First-principles data

SnNi<sub>8</sub>Y<sub>2</sub>Ge in Immm, orthorhombic was studied in BLYP (remark: doubtful: it includes the strain energy of another functional's geometry), where its ΔE<sub>mix</sub> vs. Cmmm YNi<sub>4</sub>Sn and Cmmm YNi<sub>4</sub>Ge equals 4.235 meV per atom.